Computed values

Calculations on Sb_Ge (site 3 of 5) in trigonal Sn₆Ge₅Si₅ [#156] (substitution level 1/15) with r2SCAN yield a calculated highest occupied to lowest unoccupied eigenvalue gap of 0.000 eV.